Computed values

the dissociation of WO((CH3)3CN)* into W((CH3)3CN)* and O* on the W(110) surface was studied in rev-vdW-DF2 (remark: the saddle has no imaginary mode on a rigid slab; the barrier may be too low, as DFT didn't follow the whole path), where its W-O distance in the transition state (breaking bond) equals 3.18 Å, its net Bader charge on the adsorbate in the transition state equals -1.93 e and its zero-point correction to the forward barrier equals -0.03 eV.
Within rev-vdW-DF2, WOF3_ads → WF3_ads + O_ads on silicon-terminated tetragonal WSi2(112) (remark: a much lower path may exist) is found to have a W-O distance in the transition state (breaking bond) of 2.78 Å, a magnitude of the transition state's imaginary frequency (rigid slab) of 44 cm-1, a net Bader charge on the adsorbate in the transition state of -1.61 e and a zero-point correction to the forward barrier of -0.02 eV.